DFT results

r2SCAN run on Hf3Cu4 (I4/mmm), (001) surface finished: surface energy = 1.98 J/m2
r2SCAN run on marcasite-type iron diphosphide (Pnnm), (001) slab, spin polarisation off finished: surface energy = 2.00 J/m2
r2SCAN+rVV10 run on Cd5OS4 (P21), (20-1) slab finished: surface energy = 0.59 J/m2
r2SCAN+rVV10 run on InAsS3 (Cmc21), (010) slab finished: surface energy = 0.14 J/m2
r2SCAN run on ScPd2B (P6222), (10-12) slab finished: surface energy = 1.90 J/m2
r2SCAN run on BaCdS2 (Pnma), (101) slab finished: surface energy = 0.47 J/m2
r2SCAN run on Sc3GeSe2 (Immm), (010) slab finished: surface energy = 0.67 J/m2
r2SCAN run on Co3In2Sn2 (Immm), (114) slab finished: surface energy = 0.92 J/m2